With PBEsol, we obtain for a neutral Ta vacancy (V_Ta) in TiTaNbC3 (space group No. 156) (24-atom supercell, referenced to the pure elements) a ΔE_f of 6.03 eV.
With PBE, we obtain for a neutral Sn vacancy (V_Sn) (site 2 of 3) in ordered Sn0.375Si0.125Ge0.5 (space group No. 8) (32-atom supercell, referenced to the pure elements) a ΔE_f of 1.71 eV.
Calculations on a neutral Se vacancy (Vac_Se) (next to 3 V) in MoVS2Se2 (space group No. 156) (24-atom supercell, referenced to the pure elements) with PBE+D3(BJ) yield a ΔE_f of 1.78 eV.
Calculations on a neutral Rh vacancy (V_Rh) in Fe4RhCo3 (space group No. 123) (32-atom supercell, referenced to the pure elements) with r2SCAN (remark: doubtful: it includes the strain energy of another functional's geometry) yield a ΔE_f of 1.45 eV.
With vdW-DF-cx, we obtain for a neutral C vacancy (V_C) (site 1 of 2) in graphite (C) (space group No. 194) (36-atom supercell, referenced to the pure elements) (remark: doubtful: it includes the strain energy of another functional's geometry) a ΔE_f of 7.94 eV.
With RPBE, we obtain for neutral interstitial Au (Au_i) in ScAu3 (space group No. 194) (Sc-rich limit, 24-atom supercell) (remark: doubtful: it includes the strain energy of another functional's geometry) a ΔE_f of 4.07 eV.
Calculations on a neutral Te vacancy (site 1 of 2) in In3GaTe2Se2 (space group P3m1) (32-atom cell, from the pure elements) with PBE+D3(BJ) yield a ΔE_f of 1.62 eV.
Calculations on neutral Si on the Ni site (Si_Ni) (site 3 of 3) in VCo4Ni3Si4 (space group No. 6) (24-atom supercell, referenced to the pure elements) with WC (remark: doubtful: it includes the strain energy of another functional's geometry) yield a ΔE_f of 0.41 eV.
With r2SCAN, we obtain for a neutral Mg vacancy (V_Mg) (site 1 of 2) in ordered Mg0.5Zn0.5O (space group No. 8) (36-atom supercell, referenced to the pure elements) a ΔE_f of 8.76 eV.
Calculations on a neutral Na vacancy in NaFeAs (space group P4/nmm) (24-atom cell, from the pure elements) with PET-OMat-S (machine-learned potential) yield a ΔE_f of 0.64 eV.
With PBE, we obtain for a neutral Ti vacancy (V_Ti) (next to 8 Al, 2 Ta and 2 Ti) in TiTaAl2 (space group No. 12) (36-atom supercell, referenced to the pure elements) (remark: doubtful: it includes the strain energy of another functional's geometry) a ΔE_f of 2.13 eV.
Calculations on a neutral Se vacancy (V_Se) (site 2 of 2) in Cd2ZnS2Se (space group No. 156) (36-atom supercell, referenced to the pure elements) with PET-OMat-S (machine-learned potential) yield a ΔE_f of 2.10 eV.
Calculations on neutral Ti on the Zr site (Ti_Zr) in ordered Zr0.5Ti0.5GeO4 (space group No. 71) (48-atom supercell, referenced to the pure elements) with r2SCAN yield a ΔE_f of 0.66 eV.
With r2SCAN+D3(BJ), we obtain for neutral Ge on the Cu site (Ge_Cu) in stannite Cu2CdGeSe4 (space group No. 121) (32-atom supercell, referenced to the pure elements) (remark: doubtful: it includes the strain energy of another functional's geometry) a ΔE_f of 2.15 eV.
Calculations on a neutral As vacancy (V_As) in zinc blende InAs (In-rich limit, 32-atom supercell) with r2SCAN (remark: doubtful: it includes the strain energy of another functional's geometry) yield a ΔE_f of 2.54 eV.
Calculations on a neutral Te vacancy (V_Te) (site 3 of 4) in BiSb3Se2Te4 (space group No. 8) (30-atom supercell, referenced to the pure elements) with revPBE+D3(BJ) (remark: doubtful: it includes the strain energy of another functional's geometry) yield a ΔE_f of 2.01 eV.